Computed values

orthorhombic NiSe2O5 (nickel diselenite) (Pbcn, #60) / hybrid DFT (HSE06) / computed band gap: 4.05 eV
YScSe3 (Imm2) / r2SCAN+rVV10 / computed band gap: 1.21 eV
orthorhombic ScZrSe (Cmcm, #63) / hybrid DFT (HSE06) / computed band gap: 0.00 eV
monoclinic Sr3CrSn2O9 (C2/m, #12) / hybrid DFT (HSE06) / computed band gap: 2.38 eV
monoclinic MgNb2Co3Sb3 (Cc, #9) / hybrid DFT (HSE06) / computed band gap: 1.49 eV
rhombohedral Na4Ac3NpS8 (R-3m, #166) / hybrid DFT (HSE06) / computed band gap: 2.20 eV
orthorhombic YAg5S4 (Immm, #71) / hybrid DFT (HSE06) / computed band gap: 1.10 eV
YNi5Zn7 (Imm2) / DFT (r2SCAN) / computed band gap: 0.00 eV
triclinic Ca5TiSn4(BO3)10 (P-1, #2) / DFT (r2SCAN) / computed band gap: 3.63 eV
monoclinic Mg3Ga2Sn2 (C2/m, #12) / hybrid DFT (HSE06) / computed band gap: 0.00 eV
cubic Mg3Zn2Al (Fd-3m, #227) / DFT (r2SCAN) / computed band gap: 0.00 eV
monoclinic LuBiO4 (P2/c, #13) / hybrid DFT (HSE06) / computed band gap: 2.01 eV